Computed values

dissociation of adsorbed CH3CH2OH into adsorbed CH2CH2OH and H on F-precovered Mo(110) (10.7 F atoms per nm²), periodic surface cell of 1.12 square nanometres by rev-vdW-DF2 (remark: not checked against measurements; the layer has a lower arrangement that the search missed) => reaction energy for separately adsorbed reactants and products -0.10 eV
dissociation step *CHCHO → *HCO + *CH on the (0001) facet of Ru by RPBE//rev-vdW-DF2 (remark: not checked against measurements) => reaction energy for separately adsorbed reactants and products -0.07 eV
a-SiO2 slab with 4.1 surface OH per nm², reaction O-H* + TiBr4 → O-TiBr3* + HBr, 1.45 nm² periodic slab model by r²SCAN+rVV10 (remark: not checked against measurements; one patch of a glass that a learned potential made; the slab has a lower form) => energy change of reaction from isolated reactants to adsorbed products -0.35 eV, ΔE, separated reactants → separated products -0.01 eV, by-product desorption energy 0.34 eV
reaction SiH4* + Cl* → SiH3* + HCl* on the W(110) surface by optB88-vdW//rev-vdW-DF2 (remark: not checked against measurements) => reaction energy for separately adsorbed reactants and products 1.97 eV